Calculated properties

Task: estimate the PET-MAD-S 1.6+D3(BJ) (machine-learned potential) result for KNaBeGeBr6 (space group R3).
Answer: volume 32.1 Å³/atom

Q: What does vdW-DF give for Ti6C3N2 (space group No. 12) ((010) biaxial strain, ε∥ = -3%, ε⊥ = 0)?
A: The density of states within about 0.4 eV of the Fermi level is 0.348 states/eV per atom.

Q: What does LDA give for Sb4TeSe3Cl4 (space group No. 156) ((0001) biaxial strain, ε∥ = -2.4%, ε⊥ = 0)?
A: The hole mass (harmonic mean over directions) is 0.343 m_e, the energy relative to the unstrained cell is 9.335 meV/atom and the mean in-plane stress, positive in tension is -2.365 GPa.

Q: What does r²SCAN give for HgZn3S3Te (space group No. 160) ((0001)-plane biaxial strain: +1.6%)?
A: The strain normal to the (0001) plane is -1.018 %.

Q: What does HSE06 give for LaZrPd2Ge2 (space group No. 164) (remark: doubtful: it includes the strain energy of another functional's geometry)?
A: The formation energy is -1.06 eV/atom.

Task: estimate the WC result for Fe2Au6Li (space group No. 12).
Answer: calculated band gap 0.00 eV

Task: estimate the PET-OMat-S+D3(BJ) (machine-learned potential) result for Ti2Fe2Rh2GaAl (space group No. 115).
Answer: shear modulus (Hill average) 117.4 GPa, Young's modulus (Hill average) 296.0 GPa, elastic constant C11 362.9 GPa, elastic constant C12 127.2 GPa, elastic constant C13 128.8 GPa and elastic constant C33 361.5 GPa

Task: estimate the GW (G0W0@r2SCAN) result for CsLiTeBr4Cl2 (space group C2) (at 8 GPa).
Answer: calculated smallest direct gap 3.614 eV

Q: What does PBEsol give for In2Al2As3Sb (space group Fmm2)?
A: The calculated smallest direct gap is 0.430 eV.

Q: What does HISS give for Mo3Mg (space group No. 223) (keeping the Mo3Zn lattice)?
A: The calculated band gap is 0.00 eV.

Q: What does HSE06+D3(BJ) give for C6H8N2O2 (space group P21/c) (-1.2% biaxial strain in the (001) plane)?
A: The calculated smallest direct gap is 3.364 eV, the hole mass (harmonic mean over directions) is 2.872 m_e, the energy relative to the unstrained cell is 0.211 meV/atom and the mean in-plane stress, positive in tension is -0.238 GPa.

Q: What does PBEsol give for C10H34N4Na2O22P4 (space group No. 2) (remark: doubtful)?
A: The hole mass (harmonic mean over directions) is 7.796 m_e.

Q: What does r²SCAN give for Hf3ZrSb2As2 (space group No. 164) ((10-10)-plane biaxial strain: +3%)?
A: The energy relative to the unstrained cell is 22.56 meV/atom and the mean in-plane stress, positive in tension is 5.554 GPa.

Q: What does PET-OMAD-S+D3(BJ) (machine-learned potential) give for In3Ga3NP4As (space group No. 1) ((010)-plane biaxial strain: +0.75%)?
A: The energy relative to the unstrained cell is 0.956 meV/atom and the mean in-plane stress, positive in tension is 1.011 GPa.

Task: estimate the rev-vdW-DF2 result for beta-indium(II) selenide (space group No. 194) ((0001)-plane biaxial strain: -2%).
Answer: energy relative to the unstrained cell 5.881 meV/atom and mean in-plane stress, positive in tension -1.589 GPa

Q: What does r²SCAN give for HfAu5Zn4 (space group No. 123) ((001)-plane biaxial strain: -1%)?
A: The volume is 16.2 Å³/atom.

Task: estimate the PET-MAD-S 1.6+D3(BJ) (machine-learned potential) result for LuHBrI (space group P-3m1).
Answer: elastic constant C44 9.37 GPa and Poisson's ratio (Hill average) 0.227

Task: estimate the r²SCAN result for Rb2Ag2HfSe4 (space group No. 21) (keeping the Rb2Ag2HfS4 lattice).
Answer: bulk modulus 38 GPa

Q: What does v2-sregTM give for TaAu2 (space group Cmmm) (on the lattice of TaRh2)?
A: The density of states within about 0.2 eV of the Fermi level is 0.849 states/eV per atom.

Q: What does MACE-MPA-0 (machine-learned potential) give for Lu3SiN (space group No. 63)?
A: The formation energy is -1.11 eV/atom.

Q: What does HSE06 give for MgHfN2 (space group No. 156) ((11-20)-plane biaxial strain: -1.5%) (remark: doubtful)?
A: The energy relative to the unstrained cell is 7.022 meV/atom.

Task: estimate the PBEsol result for RuCoIr6 (space group No. 123) (external pressure of 10 GPa).
Answer: volume 13.2 Å³/atom

Task: estimate the PBEsol result for ferric antimonate (space group No. 109) ((001)-plane biaxial strain: +1.2%).
Answer: energy relative to the unstrained cell 2.769 meV/atom and mean in-plane stress, positive in tension 3.296 GPa

Task: estimate the PBEsol result for LiZrPdIn (space group No. 215).
Answer: volume 17.1 Å³/atom

Q: What does r2SCAN+D3(BJ) give for C10H2F4O2S (space group No. 2) (external pressure of 2 GPa)?
A: The lowest optical phonon at the zone centre (negative if imaginary) is 63.10 cm⁻¹.

Task: estimate the r²SCAN result for PtNiCu2Al6 (space group No. 156) ((0001)-plane biaxial strain: +1%).
Answer: strain normal to the (0001) plane -0.400 %

Q: What does r²SCAN give for ScNiSb (space group F-43m) (on the lattice of LuNiSb)?
A: The largest spin moment on one atom is 0.000 μB, the Poisson's ratio (Hill average) is 0.198, the longitudinal speed of sound in a polycrystal is 5.085 km/s, the transverse speed of sound in a polycrystal is 3.120 km/s and the elastic Debye temperature is 376.5 K.

Q: What does PBEsol give for Ba2Pt2Pd2Sb3 (space group No. 119)?
A: The elastic constant C33 is 140.7 GPa, the elastic constant C44 is 31.71 GPa, the Poisson's ratio (Hill average) is 0.341, the longitudinal speed of sound in a polycrystal is 3.702 km/s, the transverse speed of sound in a polycrystal is 1.820 km/s and the elastic Debye temperature is 208.7 K.

Q: What does HSE06 give for InSbS2 (space group No. 12)?
A: The calculated smallest direct gap is 1.321 eV.

Q: What does PBEsol give for CaAuIn (space group No. 62)?
A: The density of states within about 0.4 eV of the Fermi level is 0.452 states/eV per atom.

Q: What does LAK give for B19 MoRh (space group No. 51) (+1.2% axial strain in the [100] direction)?
A: The calculated band gap is 0.00 eV.
In the lab, unstrained MoRh (phase not stated) shows a band gap of 0 eV (a metal, no gap).

Q: What does MS-B86bl give for PbCdTeSe (space group No. 123) (remark: doubtful: it includes the strain energy of another functional's geometry)?
A: The formation energy is -0.30 eV/atom.